Within PBEsol, the (010) surface of ordered Ga$_{0.5}$Al$_{1.5}$S$_3$ [Cm, No. 8] (3.6 Å film) is found to have a surface energy σ of 0.48 J m⁻².

The (10-10) surface of wurtzite AlSb [P63mc] (3.8 Å film) was studied in HSE06@PBE, where its theoretical energy gap equals 2.47 eV. Experimentally, bulk AlSb (F-43m) has a band gap of 1.62 eV (300 K).

The (110) surface of zinc-blende ZnS (9.6 Å film) was studied in r2SCAN (remark: doubtful: it includes the strain energy of another functional's geometry), where its surface energy σ equals 0.54 J m⁻².

Within PBEsol, Hg$_3$Cd$_3$S$_3$Te$_2$Se [P31m, No. 157] is found to have a highest zone-center phonon frequency of the computed cell of 263.6 cm⁻¹ and a CdHgSTe–CdHgSSe mixing energy (P3m1 endmembers as reference) of -0.873 meV/atom.

Within PBE, a neutral O vacancy (site 3 of 3) in SnGe2O6 [C2] (36-atom cell, from the pure elements) (remark: doubtful: it includes the strain energy of another functional's geometry) is found to have a formation energy of 2.93 eV.

A neutral vacancy on the Te sublattice (site 2 of 2) in ordered Mg$_{0.5}$Cd$_{0.5}$S$_{0.25}$Te$_{0.75}$ [Pmm2, No. 25] (32-atom cell) was studied in r2SCAN, where its average outward displacement of the defect's nearest neighbors equals -0.214 Å and its maximum atomic displacement in the host lattice equals 0.872 Å.

The (010) surface of NiPtV [Imm2, No. 44] (3.7 Å film) was studied in RPBE, where its workfunction equals 4.17 eV.

Bi4S3Te3 [Cm] was studied in MACE-MPA-0 (machine-learned potential), where its E$_f$ equals -0.29 eV/atom.

Within AM05, ordered Al$_{0.5}$Ga$_{0.5}$H$_3$ [Imma, No. 74] is found to have an E$_f$ of 0.10 eV/atom.

Within PBE+D3(BJ), a sheet of ordered Zr$_{0.5}$Ti$_{0.5}$Se$_{1.5}$Te$_{0.5}$ [Pm, No. 6] (3 layers) (remark: doubtful) is found to have a workfunction of 5.04 eV.

A sheet of BiSbSe$_2$Te [R3m, No. 160] (2 layers) was studied in PBE0@PBE (remark: doubtful), where its CBM depth below vacuum equals 4.35 eV.

Within LDA, the (11-20) surface of Cd2HgZn2S5 [R3m] (4.0 Å film) is found to have an ionisation energy of 6.09 eV.

NbZr$_2$Hf$_5$N$_8$ [Pm, No. 6] was studied in PET-OMAD-S (machine-learned potential), where its E$_f$ equals -1.86 eV/atom.

Within PBE, a Pb-for-Al substitution in AlFe$_2$O$_4$ spinel (1 in 4) (remark: doubtful: it includes the strain energy of another functional's geometry) is found to have an energy of substitution of 5.79 eV.

Within PBEsol, a neutral O interstitial in In2AlN3 [P3m1] (24-atom cell, from the pure elements) is found to have a formation energy of -0.36 eV.

The (100) surface of ordered PdGe$_{0.5}$Si$_{0.5}$ [Pmn2$_1$, No. 31] (6.9 Å film) was studied in PET-OMat-S (machine-learned potential), where its surface energy σ equals 1.06 J m⁻².

Within r²SCAN+rVV10, a sheet of ordered In$_{0.75}$Ga$_{0.25}$Te [Pm, No. 6] (3 layers) is found to have a theoretical energy gap of 0.95 eV.

Within MACE-MPA-0 (machine-learned potential), Au substituting for Co in CoAl3 [P4/mmm] (1 in 8) is found to have an energy of substitution of 0.78 eV.

Within LDA, a sheet of ordered Hf$_{0.5}$Ti$_{0.5}$TeSe (remark: doubtful: it includes the strain energy of another functional's geometry) is found to have an enthalpy of mixing from the two-dimensional end members HfTiSe$_4$ and HfTiTe$_4$ of the same structure type of 13.73 meV/atom.

The (11$\bar{2}$0) surface of hexagonal ZnSe (8.0 Å film) was studied in WC, where its ionisation energy equals 5.87 eV. When ZnSe (F-43m) is measured, the ionisation energy is 6.7 eV (approximate).

A Zn-for-Li substitution (site 1 of 2) in ordered LiTa$_{0.5}$Nb$_{0.5}$O$_3$ [R3, No. 146] (1 in 8) was studied in BLYP (remark: doubtful), where its net spin magnetic moment per cell equals 0.090 μB and its maximum local spin moment equals 0.017 μB.

The (001) surface of TiTa$_2$C$_3$ [Immm, No. 71] (18.8 Å film) was studied in MACE-MPA-0 (machine-learned potential), where its surface energy σ equals 3.18 J m⁻².

Within LDA, BiLi$_2$AsO$_6$ [R3, No. 146] is found to have a theoretical energy gap of 1.30 eV.

The (110) surface of zinc-blende SnC (8.9 Å film, hydrogen-capped) was studied in r2SCAN, where its theoretical direct band gap equals 2.113 eV.